We ran RPBE on r2SCAN geometries on vacancy-mediated titanium diffusion in Ag (Fm-3m) (on Ag's site, paired with a vacancy of Ag) and found that its magnetic moment of Ti (in the lowest state) is 1.18 μB.